DFT results

We ran PET-OMat-S+D3(BJ) (machine-learned potential) on AuAlS₂ (gold aluminum sulfide) [P2/c, #13] (+0.75% strain applied along the [001] axis) (remark: without LO-TO splitting) and found that its highest Γ-point phonon frequency is 440 cm^-1.

When CdZn3Se3Te [Cm] (-3% uniaxial strain along [001]) is calculated with HSE06 (remark: without LO-TO splitting), the highest Γ-point phonon frequency is 200 cm^-1.

We ran r2SCAN on the Rh-Au-Zn compound Rh₂AuZn₃ [Cmmm, #65] (remark: without LO-TO splitting) and found that its highest Γ-point phonon frequency is 223 cm^-1.

When NiO₂F₂ [P1̄, #2] (-1.2% strain applied along the [010] axis) is calculated with rVV10 (remark: without LO-TO splitting), the highest Γ-point phonon frequency is 1184 cm^-1.

When PbCdSnSe₃ (lead cadmium tin selenide) [P3m1, #156] is calculated with PET-OMAD-S (machine-learned potential) (remark: without LO-TO splitting), the highest Γ-point phonon frequency is 166 cm^-1.

We ran PET-OMat-S (machine-learned potential) on Sc₂CH₂ [P3̄m1, #164] (remark: without LO-TO splitting) and found that its highest Γ-point phonon frequency is 1135 cm^-1.

We ran SevenNet-l3i5 (machine-learned potential) on K₃LuBr₆ (potassium lutetium bromide) [R3, #146] (remark: without LO-TO splitting) and found that its highest Γ-point phonon frequency is 157 cm^-1.

We ran PET-OMat-S (machine-learned potential) on the Co-Cu-Al compound CoCuAl [I4mm, #107] (remark: without LO-TO splitting) and found that its highest Γ-point phonon frequency is 312 cm^-1.